First-principles data

monoclinic KMoO3F (space group P2_1/m, monoclinic) | r2SCAN meta-GGA | absolute value of the nuclear quadrupole coupling constant of molybdenum: 6.17 MHz | highest-frequency Mo NQR line: 1.79 MHz | EFG Vzz (F): 6.00 ×10²¹ V/m² | electric field gradient asymmetry η at the fluorine nucleus: 0.01
monoclinic CaInGe (space group C2/m, monoclinic) | r2SCAN meta-GGA | absolute value of the nuclear quadrupole coupling constant of indium: 96.7 MHz | highest-frequency In NQR line: 15.2 MHz | EFG Vzz (Ge): 8.49 ×10²¹ V/m² | electric field gradient asymmetry η at the germanium nucleus: 0.20 | absolute value of the nuclear quadrupole coupling constant of germanium: 40.2 MHz | highest-frequency Ge NQR line: 6.69 MHz
Ni2S3 (space group R-3c) | r2SCAN meta-GGA | absolute value of the nuclear quadrupole coupling constant of sulfur: 13.1 MHz | highest-frequency S NQR line: 6.54 MHz
tetragonal SrIn2Ga2 (space group I4/mmm, tetragonal) | r2SCAN meta-GGA | absolute value of the nuclear quadrupole coupling constant of indium: 176 MHz | highest-frequency In NQR line: 29.3 MHz | EFG Vzz (Ga): -2.24 ×10²¹ V/m² | electric field gradient asymmetry η at the gallium nucleus: 0.00 | absolute value of the nuclear quadrupole coupling constant of gallium: 9.26 MHz | highest-frequency Ga NQR line: 4.63 MHz